Simulation summary

PBE0-D3(BJ)//ωB97X-D3(BJ) gives dissociative electron attachment to gas-phase Zr(O)H yielding ZrH⁻ + O (remark: not checked against measurements) an E_th (thermochemical, 0 K) of 7.09 eV.
r2SCAN-D4//ωB97X-D3(BJ) predicts that the gas-phase ion-pair dissociation e⁻ + TeOF → TeO⁺ + F⁻ + e⁻ (remark: not checked against measurements) has an E_th (thermochemical, 0 K) of 9.88 eV.
PBE0-D3(BJ)//ωB97X-D3(BJ) predicts that the gas-phase dissociative electron attachment e⁻ + SeCl(OiPr) → Se(OiPr) + Cl⁻ (remark: not checked against measurements) has an E_th (thermochemical, 0 K) of -0.85 eV.
B2GP-PLYP-D3(BJ)//ωB97X-D3(BJ) predicts that the gas-phase electron-impact dissociative ionization e + Ta(NH2)4 → Ta(NH2)3⁺ + NH2 + 2e (remark: not checked against measurements) has an E_th (thermochemical, 0 K) of 9.52 eV.
B2GP-PLYP-D3(BJ)//ωB97X-D3(BJ) predicts that the gas-phase dissociative electron attachment e⁻ + PH2(SiMe3) → PH(SiMe3) + H⁻ (remark: not checked against measurements) has an E_th (thermochemical, 0 K) of 2.87 eV.
PBE0-D3(BJ)//ωB97X-D3(BJ) predicts that the gas-phase dissociative electron attachment e⁻ + PH2(OtBu) → PH2 + OtBu⁻ (remark: not checked against measurements) has an E_th (thermochemical, 0 K) of 1.52 eV.
B2GP-PLYP-D3(BJ)//ωB97X-D3(BJ) gives the gas-phase dissociative electron attachment e⁻ + CrO2H(OiPr) → CrO2(OiPr) + H⁻ (remark: not checked against measurements; the double hybrid and the other functionals disagree; spin-contaminated) an E_th (thermochemical, 0 K) of 4.22 eV.
PBE0-D3(BJ)//ωB97X-D3(BJ) gives the gas-phase dissociative ionization e⁻ + PbMe2 → PbMe⁺ + CH3 + 2 e⁻ (remark: not checked against measurements) an E_th (thermochemical, 0 K) of 8.60 eV.
CCSD(T)//ωB97X-D3(BJ) gives the gas-phase dissociative ionization e⁻ + CHI3 → CHI2 + I⁺ + 2 e⁻ an E_th (thermochemical, 0 K) of 12.11 eV.
PBE0-D3(BJ)//ωB97X-D3(BJ) gives the gas-phase ion-pair formation e⁻ + Ge(vinyl)2 → Ge(vinyl)⁺ + C2H3⁻ + e⁻ (remark: not checked against measurements) an E_th (thermochemical, 0 K) of 9.49 eV.
ωB97M-V//ωB97X-D3(BJ) gives the gas-phase dissociative ionization e⁻ + NFBr → NF + Br⁺ + 2 e⁻ (remark: not checked against measurements) an E_th (thermochemical, 0 K) of 13.12 eV.
r2SCAN-D4//ωB97X-D3(BJ) gives the gas-phase dissociative electron attachment e⁻ + PtCl3 → PtCl2⁻ + Cl (remark: not checked against measurements) an E_th (thermochemical, 0 K) of -1.23 eV.
ωB97M-V//ωB97X-D3(BJ) predicts that the gas-phase ion-pair formation e⁻ + TiCpF3 → TiCpF2⁺ + F⁻ + e⁻ (remark: not checked against measurements) has an E_th (thermochemical, 0 K) of 9.67 eV.
B2GP-PLYP-D3(BJ)//ωB97X-D3(BJ) predicts that formation of the CF3⁺ fragment ion via e⁻ + In(CF3) → In + CF3⁺ + 2e⁻ in the gas phase (remark: not checked against measurements) has an E_th (thermochemical, 0 K) of 11.50 eV.
CCSD(T)//ωB97X-D3(BJ) predicts that dissociative electron attachment to gas-phase HfH4 yielding HfH3⁻ + H (remark: not checked against measurements; a ground state's spin is unsure; spin-contaminated) has an E_th (thermochemical, 0 K) of 2.75 eV.
PBE0-D3(BJ)//ωB97X-D3(BJ) gives the gas-phase dissociative electron attachment e⁻ + BCl(NEt2) → B(NEt2) + Cl⁻ (remark: not checked against measurements) an E_th (thermochemical, 0 K) of 0.51 eV.
ωB97M-V//ωB97X-D3(BJ) predicts that the gas-phase ion-pair formation e⁻ + Al(tBu)3 → Al(tBu)2⁻ + tBu⁺ + e⁻ (remark: not checked against measurements) has an E_th (thermochemical, 0 K) of 8.38 eV.
r2SCAN-D4//ωB97X-D3(BJ) gives the gas-phase ion-pair formation e⁻ + GeH3(vinyl) → GeH3⁻ + C2H3⁺ + e⁻ (remark: not checked against measurements) an E_th (thermochemical, 0 K) of 10.55 eV.
B2GP-PLYP-D3(BJ)//ωB97X-D3(BJ) predicts that the gas-phase dissociative electron attachment e⁻ + GaH2(NEtMe) → GaH(NEtMe) + H⁻ (remark: not checked against measurements) has an E_th (thermochemical, 0 K) of 2.90 eV.
B2GP-PLYP-D3(BJ)//ωB97X-D3(BJ) gives the gas-phase ion-pair formation e⁻ + SeH(SiMe3) → Se(SiMe3)⁺ + H⁻ + e⁻ (remark: not checked against measurements) an E_th (thermochemical, 0 K) of 11.07 eV.
r2SCAN-D4//ωB97X-D3(BJ) gives the capture of a free electron by vapor-phase Si(OH)2 with dissociation to Si(OH)⁻ + OH (remark: not checked against measurements) an E_th (thermochemical, 0 K) of 4.63 eV.
PBE0-D3(BJ)//ωB97X-D3(BJ) predicts that the gas-phase dissociative electron attachment e⁻ + InCl2(OtBu) → InCl(OtBu) + Cl⁻ (remark: not checked against measurements) has an E_th (thermochemical, 0 K) of 0.13 eV.
PBE0-D3(BJ)//ωB97X-D3(BJ) gives the gas-phase dissociative ionization e⁻ + CH2Br2 → CH2Br + Br⁺ + 2 e⁻ an E_th (thermochemical, 0 K) of 14.47 eV.
ωB97M-V//ωB97X-D3(BJ) gives the gas-phase dissociative ionization e⁻ + GaH2Me → GaHMe⁺ + H + 2 e⁻ (remark: not checked against measurements) an E_th (thermochemical, 0 K) of 9.80 eV.